compound	space group	functional	average volume per atom [Å³/atom]
ScTi5	P-62m	LAK	19.1
AgMg2GaO4	I-42m	MACE-MPA-0 (machine-learned potential)	13.1